Computed values

Task: estimate the r2SCAN+rVV10 result for a Br atom (no bond to the surface; accepting 3 H bonds from O) of reacted HBr (split into Br (with no bond to the surface) and H (on O)) on Si(111)–OH (one Si–OH bond on each surface Si) (adsorption density 0.87 nm⁻²) (remark: an idealized termination; other products may be lower).
Answer: shortest accepted hydrogen-bond distance r(H···A) with O as donor 1.86 Å and vertical position with respect to the top non-H surface atom prior to adsorption 1.7 Å